Calculated properties

Pt on Al's site in wurtzite AlN (P63mc) (charge 0, spin 3/2, about C3v symmetry, nucleus: N with 4 Al at 1.88 to 1.90 Å, 4.8 Å from the atom with the most spin, mean of 9 alike) was studied in DFT-HSE06, where its ¹⁴N principal hyperfine coupling constant (smallest in magnitude) equals 0.48 MHz, its ¹⁴N A-tensor eigenvalue of intermediate magnitude equals 0.49 MHz, its ¹⁴N hyperfine A-tensor eigenvalue with the largest absolute value equals 1.24 MHz and its core contribution to A_iso(¹⁴N) equals -0.20 MHz.